Computed values

- monoclinic hafnium oxide, Zr$_\text{Hf}$–Ba$_\text{Hf}$, q = -1, S = 1/2, approximately C1 symmetry: PBEsol on HSE06 geometries (remark: this charge is never the stable one) net spin on all the Ba atoms 0.03 electrons, net spin on all the Hf atoms -0.01 electrons, net spin on all the O atoms 0.99 electrons, net spin on all the Zr atoms 0.00 electrons